First-principles data

Q: What does HSE give for a complex of an As dopant on a Si site and a Ti dopant on a Si site in 4H-SiC (4H polytype, charge 0, spin 1/2, on the hexagonal site of Si and the quasi-cubic site of Si, about Cs symmetry, nucleus: C with 3 Si at 1.89 to 1.91 Å and 1 As at 1.94 Å, 4.96 Å from the atom with the most spin)?
A: The carbon-13 contact hyperfine coupling is 9.64 MHz, the ¹³C anisotropic hyperfine parameter b (A∥ = a + 2b) is 1.60 MHz, the local spin population from Voronoi analysis is 0.016 electrons, the s-orbital spin population in the atom's PAW sphere is 0.002 electrons and the spin-up minus spin-down p occupation in the atom's PAW sphere is 0.008 electrons.

Task: estimate the PBEsol on HSE06 geometries result for a complex of a substitutional Al atom and a substitutional N atom in C [No. 227] (charge +1, spin 1/2, about Cs symmetry, nucleus: C with 4 C at 1.53 to 1.54 Å, 2.37 Å from the atom with the most spin, mean of 2 alike) (remark: probably depends on the cell's size).
Answer: carbon-13 contact hyperfine coupling 5.18 MHz, ¹³C anisotropic hyperfine parameter b (A∥ = a + 2b) 3.26 MHz and local spin population from Voronoi analysis 0.022 electrons

Task: estimate the PBEsol on HSE06 geometries result for a complex of a C dopant on an O site and a La dopant on an Al site in sapphire (Al$_2$O$_3$) (charge -1, spin 1/2, about C1 symmetry, nucleus: C with 3 Al at 1.89 to 1.96 Å and 1 La at 2.32 Å, part of the defect and with the most spin).
Answer: carbon-13 contact hyperfine coupling 40.3 MHz, ¹³C anisotropic hyperfine parameter b (A∥ = a + 2b) 61.6 MHz and local spin population from Voronoi analysis 0.700 electrons